Crystal; Symmetry; System; Method; Remark; Result
wurtzite CdSe; P63mc; Te on Se's site; r2SCAN+rVV10; -; Q_Bader(Te), q = 0 -0.61 e
tantalum(III) nitride (TaN); Fm-3m, #225; cleavage fracture on (111) planes, cut between atomic planes 1.27 Å apart, with Ta outermost on one side and N on the other; PBEsol on rescaled r2SCAN geometries; "not checked against measurements; in r2SCAN the structure is unstable, or nearly so, even before it's strained"; maximum traction under rigid separation (estimated at the r2SCAN peak-traction opening) 45.6 GPa
reaction Mo((CH3)3CN)2Cl2* → Mo((CH3)3CN)Cl2* + (CH3)3CN* on Mo(110) precovered with 2.3 (CH3)3CN per nm²; -; 1.75 nm² cell; optB88-vdW//rev-vdW-DF2; "the same calculation in rev-vdW-DF2 missed its lab check on clean surfaces' barriers; the barrier may be too high, as the path starts above the reactants' lowest state"; "E_TS relative to the gas-phase reactant -1.90 eV; ΔE_a,app (covered − clean), with gas-phase reference states 3.19 eV"
gaseous HfEt; -; name: ethylhafnium; binary-encounter-Bethe (BEB) theory on G0W0 levels//ωB97X-D3(BJ); not checked against measurements; "electron-impact total ionization cross section (TICS) at 8 eV 1.19 Å²; electron-impact total ionization cross section (TICS) at 10 eV 2.66 Å²; electron-impact total ionization cross section (TICS) at 12 eV 4.05 Å²; electron-impact total ionization cross section (TICS) at 15 eV 5.99 Å²; electron-impact total ionization cross section (TICS) at 20 eV 8.83 Å²; electron-impact total ionization cross section (TICS) at 30 eV 12.0 Å²"